First-principles data

trigonal Mg2CdO3 (space group P-3m1, trigonal), start: r²SCAN by GW (G₀W₀@r2SCAN) => computed bandgap energy 4.3 eV
Sm8Pd7BiSb16 (space group I-4m2) by DFT (r2SCAN) => cell volume per atom 25 Å3/atom
GeSbSe (space group C2/m) by r2SCAN+rVV10 => computed bandgap energy 0.2 eV
triclinic Sr4Sn11ReO16 (space group P1, triclinic) by DFT (r2SCAN) => maximum magnetic moment on an individual atom 0.42 μB, net magnetization 0.00 T, lowest energy among non-FM spin configurations, referenced to FM -2 meV per magnetic atom
hexagonal RbScO2 (space group P63/mmc, hexagonal) by DFT (r2SCAN) => formation energy per atom -2.9 eV atom⁻¹
tetragonal ZrTaSb (space group I4/mmm, tetragonal) by DFT (PBEsol) => incompressibility 145 GPa
orthorhombic K2CuNbSe4 (space group Fddd, orthorhombic) by hybrid DFT (HSE06) => computed direct band gap 2.68 eV, computed band gap including spin-orbit coupling 2.47 eV
tetragonal Ru2Sn3 (space group I-42m, tetragonal) by DFT (r2SCAN) => formation energy per atom 0.0 eV atom⁻¹
KTaO3 (space group Pm-3m) by DFT (r2SCAN) => incompressibility 211 GPa; vs experimental value: bulk modulus 235 GPa (cubic perovskite, adiabatic)
Sr3Pd4Sb4 (space group Immm), (107) surface by DFT (r2SCAN) => vacuum work function 3.9 eV
Cs2K2TeO5 (space group P42/mnm), interstitial Cl by DFT (r2SCAN) (remark: may include the filling of a band) => binding energy of a single interstitial Cl atom 0.30 eV
tetragonal In2SbSe(110) surface (space group P4/mmm, tetragonal) by DFT (r2SCAN) => r2SCAN-calculated energy of nondissociative adsorption of H2O -0.32 eV